* the reaction AlH(N(CH3)2)2* → AlH(N(CH3)2)* + N(CH3)2* on Al-terminated θ-CuAl2(001): RPBE//rev-vdW-DF2 transition-state energy relative to the adsorbed reactant 0.42 eV, transition-state energy referenced to the vapor-phase reactant -0.85 eV
* reaction Al(N(CH3)2)2(iPr-amd)* → Al(N(CH3)2)(iPr-amd)* + N(CH3)2* on Al/Ni-terminated NiAl(110), iPr-amd: N,N'-diisopropylacetamidinate: optB88-vdW//rev-vdW-DF2 (remark: the same calculation in rev-vdW-DF2 missed its lab check) transition-state energy relative to the adsorbed reactant 0.31 eV, transition-state energy referenced to the vapor-phase reactant -1.85 eV
* decomposition of surface-bound CH3O to surface-bound CH3 and oxygen adatom on Ru(0001): RPBE//rev-vdW-DF2 transition-state energy relative to the adsorbed reactant 1.33 eV
* the reaction SiBr2* → SiBr* + Br* on Si-terminated NbSi2(10-12): RPBE//rev-vdW-DF2 transition-state energy relative to the adsorbed reactant 0.12 eV, transition-state energy referenced to the vapor-phase reactant -1.16 eV
* the reaction CH2NC* → CH2* + CN* on Si-terminated IrSi(011) (axes b < a < c): rev-vdW-DF2 (remark: this method missed its lab check) transition-state energy relative to the adsorbed reactant 1.59 eV
* the reaction CHCHCCHCH* → CHCHCCH* + CH* on Mo(110): RPBE//rev-vdW-DF2 transition-state energy relative to the adsorbed reactant 0.61 eV
* the reaction AlCpCl* → AlCl* + (Cp)* on Al-terminated Al3Ta(110): r2SCAN+rVV10//rev-vdW-DF2 (remark: the same calculation in rev-vdW-DF2 missed its lab check) transition-state energy relative to the adsorbed reactant 0.82 eV
* Cl atom transfer from adsorbed SiClOCH3 to the Si-terminated TaSi2(10-12) surface, leaving SiOCH3*: RPBE//rev-vdW-DF2 transition-state energy relative to the adsorbed reactant 0.13 eV
* decomposition of adsorbed CH3CC to adsorbed CH3C and adsorbed atomic carbon on the Ir(111) surface: RPBE//rev-vdW-DF2 (remark: the saddle has no imaginary mode on a rigid slab; the barrier may be too low, as DFT didn't follow the whole path) transition-state energy relative to the adsorbed reactant 0.77 eV
* the reaction CHCHCO* → CHCHC* + O* on Rh(211): rev-vdW-DF2 (remark: this method missed its lab check) transition-state energy relative to the adsorbed reactant 0.88 eV
* the reaction Mo(OH)Cl2* → Mo(OH)Cl* + Cl* on Mo/N-terminated β-Mo2N(001): optB88-vdW//rev-vdW-DF2 (remark: the same calculation in rev-vdW-DF2 missed its lab check) transition-state energy relative to the adsorbed reactant 0.03 eV
* reaction TaCl* → Ta* + Cl* on N-terminated ε-TaN(10-11): optB88-vdW//rev-vdW-DF2 (remark: the same calculation in rev-vdW-DF2 missed its lab check) transition-state energy relative to the adsorbed reactant 0.73 eV
* the reaction AlCpCl2* → AlCl2* + (Cp)* on Al/Rh-terminated RhAl(110): optB88-vdW//rev-vdW-DF2 (remark: the same calculation in rev-vdW-DF2 missed its lab check) transition-state energy relative to the adsorbed reactant 0.24 eV, transition-state energy referenced to the vapor-phase reactant -2.30 eV
* C–F bond scission of adsorbed CF to C* and F* on Cu(111): rev-vdW-DF2 (remark: this method missed its lab check) transition-state energy relative to the adsorbed reactant 1.73 eV
* reaction Ti(N(CH3)2)(Cp)* → Ti(N(CH3)2)* + (Cp)* on Si/Ti-terminated C54-TiSi2(131) (axes a < b < c): rev-vdW-DF2 (remark: this method missed its lab check; a much lower path may exist; the saddle is mainly another motion than the bond's breaking) transition-state energy relative to the adsorbed reactant 2.15 eV
* SiBr2Cl2(ads) → SiBrCl2(ads) + Br(ads) on TiSi(210) (Si termination, b < c < a setting): rev-vdW-DF2 (remark: this method missed its lab check; the saddle is mainly another motion than the bond's breaking) transition-state energy relative to the adsorbed reactant 0.18 eV, transition-state energy referenced to the vapor-phase reactant -0.54 eV